{"compound": "CdSn2GeO4", "space_group": "Cm", "method": "rev-vdW-DF2", "mean electron mass [m_e]": 0.58}
{"compound": "β-lithium phosphate", "system": "+2.4% uniaxial strain along [001]", "method": "GGA-PBEsol", "mean electron mass [m_e]": 0.61}
{"compound": "sillimanite (Al2SiO5)", "method": "GGA-PBEsol", "mean electron mass [m_e]": 0.41}
{"compound": "ZrGeO4", "space_group": "Pmn21", "method": "AM05", "mean electron mass [m_e]": 0.38}
{"compound": "La2TiO5", "space_group": "Pnma", "system": "-2% uniaxial strain along [100]", "method": "GGA-PBE", "mean electron mass [m_e]": 2.49}
{"compound": "SnGeO4", "space_group": "P2/c", "system": "-1% biaxial strain in the (001) plane", "method": "WC", "mean electron mass [m_e]": 0.17}
{"compound": "BaCaTi2O6", "space_group": "P4/mmm", "system": "at 4 GPa", "method": "GGA-PBEsol", "mean electron mass [m_e]": 0.54}
{"compound": "AlB2P2As", "space_group": "I-4m2", "method": "GGA-PBEsol", "remark": "doubtful", "mean electron mass [m_e]": 0.38}
{"compound": "zincblende zinc selenide", "space_group": "F-43m", "system": "+2.4% biaxial strain in the (001) plane", "method": "r²SCAN", "mean electron mass [m_e]": 0.12, "experiment": "unstrained ZnSe (F-43m): electron mass = 0.16 m_e (298 K, density-of-states)"}
{"compound": "lanthanum yttrium oxide (LaYO3)", "space_group": "P3m1", "system": "+2% uniaxial strain along [0001], other dimensions held", "method": "GGA-PBEsol", "mean electron mass [m_e]": 1.93}
{"compound": "Ga3AlB2N6", "space_group": "Cm", "method": "rSCAN", "mean electron mass [m_e]": 0.37}
{"compound": "In3GaO6", "space_group": "R3", "system": "-0.8% biaxial strain in the (0001) plane", "method": "SCAN", "mean electron mass [m_e]": 0.20}
{"compound": "TiSiO4", "space_group": "Cmmm", "method": "GGA-PBE", "mean electron mass [m_e]": 0.84}
{"compound": "tin carbide (SnC)", "space_group": "P6_3mc", "system": "+3% biaxial strain in the (0001) plane", "method": "GGA-PBEsol", "mean electron mass [m_e]": 0.06}
{"compound": "palmierite-type Sr3P2O8", "system": "+2% uniaxial strain along [11-20]", "method": "LAK", "mean electron mass [m_e]": 0.46}
{"compound": "magnesium oxide (MgO)", "space_group": "Fm-3m", "system": "-1.6% biaxial strain in the (001) plane", "method": "GGA-PBE", "mean electron mass [m_e]": 0.35}
{"compound": "RbAgO", "space_group": "I4/mmm", "system": "on the lattice of CsAgO", "method": "r²SCAN", "mean electron mass [m_e]": 0.59}
{"compound": "Sc3Al2BN6", "space_group": "Cm", "method": "optB88-vdW", "mean electron mass [m_e]": 0.88}
{"compound": "YSc2InN4", "space_group": "P2/m", "system": "+3.6% biaxial strain in the (001) plane, other dimensions held", "method": "GGA-PBEsol", "mean electron mass [m_e]": 0.29}
{"compound": "InGa3Se2S2", "space_group": "P3m1", "system": "at 1 GPa", "method": "optB86b-vdW", "mean electron mass [m_e]": 0.13}
{"compound": "Cu2Al2SSe3", "space_group": "C2", "method": "DFT-LDA", "mean electron mass [m_e]": 0.14}
{"compound": "Si2GeO6", "space_group": "C2", "system": "+2.25% biaxial strain in the (001) plane", "method": "GGA-PBE", "mean electron mass [m_e]": 0.54}
{"compound": "GaAlN2", "space_group": "P3m1", "system": "+2% biaxial strain in the (0001) plane", "method": "GGA-PBEsol", "mean electron mass [m_e]": 0.23}
{"compound": "PbCaZr2O6", "space_group": "I-42m", "method": "r²SCAN", "remark": "doubtful", "mean electron mass [m_e]": 0.52}